Simulation summary

According to ωB97M-V//ωB97X-D3(BJ), the gas-phase dissociative electron attachment e⁻ + SiCl3(OCH2CF3) → SiCl3⁻ + OCH2CF3 (remark: not checked against measurements) has a thermochemical threshold energy at 0 K of 2.01 eV. At the scalar-relativistic PBE0 level, the Cl–Zr pair (neutral atoms, isolated) (lowest electronic state found, head-on collision, by centre-of-mass energy) (remark: not checked against measurements) shows a distance of closest approach (at 1 eV) of 1.724 Å, a distance of closest approach (at 3 eV) of 1.665 Å, a distance of closest approach (at 10 eV) of 1.527 Å, a distance of closest approach (at 30 eV) of 1.323 Å, a distance of closest approach (at 100 eV) of 1.046 Å and a distance of closest approach (at 300 eV) of 0.794 Å. According to r2SCAN on r2SCAN+rVV10 geometries, a surface In atom (bonded to 4 O, and to Cl of the adsorbate; 1.3 Å below the adsorbate-free surface's top heavy atom) beside reacted HCl (split into Cl (on In) and H (on O)) on OH-terminated amorphous InGaZnO4 (6.9 OH nm⁻²) (coverage 0.86 per nm²) (remark: one small patch, and a learned potential made the glass; the surface is metastable, as it has a lower form; other products may be lower) has a Bader charge of In (ground state) of 1.89 e and a Bader charge of In (with the core hole, counting its charge) of 2.30 e. According to rev-vdW-DF2, I atom transfer from adsorbed Al(C2H5)I2 to the Al-terminated Al3Ti(110) surface, leaving Al(C2H5)I* (remark: this method puts whole depositions too far uphill) has a reaction energy (each species adsorbed separately) of 0.03 eV. According to HSE, NbRh (P2/m) (remark: not checked against measurements; the lattice has imaginary phonons at 295 K in one or more functionals; this method has a lower state, which isn't used) has a Fermi surface area summed over both spins of 38.0 Å⁻², a mean Fermi velocity of 5.52 ×10⁵ m/s and a density of states at the Fermi level of 0.778 states/(eV atom). At the harmonic transition-state theory on RPBE//rev-vdW-DF2 level, the reaction Mo(N(CH3)2)4* → Mo(CH3NCH2)(N(CH3)2)3* + H* on Mo(110) precovered with 1.7 N(CH3)2 per nm² (1.75 nm² cell) (remark: may be too fast, as any rise to the separated fragments isn't counted) shows a log10 of the reaction probability per collision from the gas (300 °C, if the layer doesn't block it) of -14.5. According to collision-limit rate theory on CCSD(T)//ωB97X-D3(BJ), the abstraction reaction SiH3CH3 + Br → SiH2CH3 + HBr in the gas phase (remark: this method's rates of abstraction were about tenfold off measurements; no saddle was found, and the real rate may be far lower) has a log10 of an upper bound on the rate constant in cm³ molecule⁻¹ s⁻¹ (100 °C, high-pressure limit) of -10.7, a log10 of an upper bound on the rate constant in cm³ molecule⁻¹ s⁻¹ (200 °C, high-pressure limit) of -10.0, a log10 of an upper bound on the rate constant in cm³ molecule⁻¹ s⁻¹ (300 °C, high-pressure limit) of -9.7 and a log10 of an upper bound on the rate constant in cm³ molecule⁻¹ s⁻¹ (400 °C, high-pressure limit) of -9.5. At the r²SCAN level, a free-standing 1.29 nm thick (100) film of NiAl (Pm-3m) (9 atomic layers, both faces Al-terminated, with 6.1 H atoms/nm² adsorbed in an ordered layer on the top face) (remark: this method missed its lab check on elements' work functions) shows a work function (mean of the top and bottom faces) of 4.42 eV.